Q: What does LDA give for a neutral V_Pb center (next to 4 S and 2 Se) in Pb₃Sn₂SSe₄ in I4/mmm (30-atom supercell, referenced to the pure elements) (remark: doubtful)?
A: The E_f is 1.73 eV.

Task: estimate the HSE06 result for the (001) surface of W2Mo5 in I4/mmm (11.0 Å film) (remark: doubtful: it includes the strain energy of another functional's geometry).
Answer: surface energy σ 3.75 J/m^2